Computed values

ordered ZrSe0.5Te1.5 in P-3m1, no. 164, isolated sheet, 1L / HISS (remark: doubtful) / calculated energy gap: 0.31 eV
AuCsH3(100) slab in I4/mmm, no. 139, thickness t = 12.5 Å / BEEF-vdW (remark: doubtful: it includes the strain energy of another functional's geometry) / surface energy γ: 0.17 J/m2
Sb2SSeTe in C2/m / TM / calculated energy gap: 0.00 eV
B5P2As2Sb in Imm2, no. 44, Hg-for-B substitution (next to 2 As and 2 Sb), 1 in every 25 substituted / LDA (remark: doubtful: it includes the strain energy of another functional's geometry) / substitutional energy: 3.35 eV
LaBaNO in Pmc2_1, no. 26, P-for-N substitution, 12.5% P doping / HSE06 / calculated largest Eg near the Fermi energy: 2.120 eV / calculated energy separation between the highest filled and lowest empty states: 2.120 eV
SnCsSb(11-20) slab in P6_3mc, no. 186, thickness t = 6.7 Å / HSE06 / surface energy γ: 0.22 J/m2
NbRu5 in Cmmm, (100) surface, 3.8 Å film / optB86b-vdW / DOS within ~0.2 eV of EF: 1.628 states/eV per atom
Ni4CaSb2 in P4_2/mnm, no. 136 / r2SCAN / DOS within ~0.4 eV of EF: 0.847 states/eV per atom
InCu2Rh in P4/mmm, no. 123, Ge-for-In substitution, 1 in every 8 substituted / HSE06 / substitutional energy: -0.05 eV
Y2Ga2Se in R-3m / PBEsol / DOS within ~0.4 eV of EF: 0.243 states/eV per atom
NbWMo2C2 in P21, (001) surface, 12.1 Å film / r2SCAN+D3(BJ) (remark: doubtful: it includes the strain energy of another functional's geometry) / surface energy γ: 3.75 J/m2
Zn5Pd(010) slab in Amm2, no. 38, thickness t = 7.0 Å / r2SCAN / mean distance to the closest neighbouring atom: 2.535 Å / z_max − z_min of the slab's atomic positions: 6.164 Å / smallest interatomic separation: 2.481 Å